Simulation summary

Calculations on Mn2NiSi [P4/mmm] with PBEsol+DMFT yield a max. long-lived d moment (PM state) of 1.992 μ_B and a largest instantaneous d-shell moment m_inst of 2.643 μ_B. With PET-OMat-S (machine-learned potential), we obtain for tetragonal Cu2AgTa [P4/mmm] a bulk modulus B_0 of 138 GPa. Calculations on orthorhombic Nb5W [Cmmm] with PBEsol yield a mass per unit volume of 10.47 g/cm3, a mean nearest-neighbour (NN) spacing of 2.796 angstrom, a unit-cell edge length a of 4.592 angstrom, a cell length b of 9.765 angstrom, a lattice constant c of 4.585 angstrom and an average distance from the W site to its 8 nearest neighbors of 2.798 angstrom. Calculations on RhAsTe [Pmn21] with PBEsol yield a bulk modulus B_0 of 131 GPa. With PBEsol, we obtain for trigonal Al2AsSb [P3m1] ((10-10) plane strained biaxially by -3.6%) a lattice constant c of 6.641 angstrom, a mass per unit volume of 4.190 g/cm3, a mean nearest-neighbour (NN) spacing of 2.476 angstrom, a minimum distance from Sb to its nearest neighbors of 2.579 angstrom, a longest Sb–neighbour distance in the first coordination sphere of 2.611 angstrom and a lattice strain Δd/d_0 of the (10-10) planes of 2.728 %. With r2SCAN+SOC, we obtain for rhombohedral WCsBr6 [R-3m] ((0001) plane strained biaxially by +4.5%, remaining dimensions unchanged) a density of states N(E) averaged over approximately E_F ± 0.2 eV of 1.150 states/eV per atom, a strain energy per atom of 7.871 meV/atom and a half-trace of the in-plane stress tensor (compression negative) of 0.607 GPa. Calculations on monoclinic GaCuMgSe3 [Cm] with HISS yield a calculated band-gap energy of 1.8 eV. Calculations on tetragonal SnLaN [P4/nmm] with PBEsol (remark: doubtful) yield a phonon-limited basal-plane resistivity at 300 K of 47.91 μΩ-cm and a dimensionless electron–phonon coupling λ_el-ph of 0.987. With r2SCAN+D3(BJ), we obtain for triclinic Sn4Al2O11 [P-1] a mean electronic dielectric constant ε_∞ of 3.527 and a long-wavelength refractive index n_∞ averaged over polarisation directions of 1.878. Calculations on tetragonal Tl2NaRbSi2 [P4mm] with PET-OMat-S (machine-learned potential) yield a lowest q = 0 optical phonon frequency ν_opt (minus sign if imaginary) of 53.75 cm^-1. Calculations on trigonal BiHgRbCl6 [P312] with MS-PBEl yield a formation energy per atom of -1.1 eV atom⁻¹. With PBEsol, we obtain for cubic NiAgP [F-43m] (remark: without LO-TO splitting) a highest Γ-point phonon frequency of 281 cm^-1.